DFT results

Formula	Symmetry	System	Functional	Remark	Result	lab value
pyrite-type tin(IV) oxide	#205	-	mBJ	-	theoretical largest spacing between adjacent energy levels near the Fermi level 2.613 eV; theoretical HOMO-LUMO gap 2.613 eV	SnO2 (phase not stated): band gap 3.6 eV (bulk, approximate)
MgCd3S2Se2	Amm2	Sb substituting for Se, 1 in 8	DD-r2SCANH	doubtful	theoretical largest spacing between adjacent energy levels near the Fermi level 1.243 eV; net spin magnetization integrated over the cell 0.000 μ_B; largest local spin magnetic moment μ_spin 0.000 μ_B	-
Pb3Se2Te	P2/m	-	r2SCAN	-	theoretical largest spacing between adjacent energy levels near the Fermi level 0.497 eV; theoretical HOMO-LUMO gap 0.497 eV	-
Ga3SiCN3	#6	neutral Si_i, 32-site supercell	HSE06	-	theoretical largest spacing between adjacent energy levels near the Fermi level 1.431 eV; theoretical HOMO-LUMO gap 1.431 eV	-
InNaK2Br4	#10	Ni_In, 1 of 4 replaced	PBEsol	doubtful	theoretical largest spacing between adjacent energy levels near the Fermi level 0.584 eV	-
AlGa3P3Sb	#25	neutral Ga_Sb, 32-site supercell	HSE06	-	theoretical largest spacing between adjacent energy levels near the Fermi level 0.506 eV; theoretical HOMO-LUMO gap 0.000 eV; largest local spin magnetic moment μ_spin 0.000 μ_B	-
Ga2Te2BrI	#8	-	HSE06+D3(BJ)	-	theoretical largest spacing between adjacent energy levels near the Fermi level 1.772 eV; theoretical HOMO-LUMO gap 1.772 eV	-
Rb2Zn3S4	Ibam	Te substituting for S, 1 in 16	PBEsol	-	theoretical largest spacing between adjacent energy levels near the Fermi level 2.494 eV; theoretical HOMO-LUMO gap 2.494 eV	-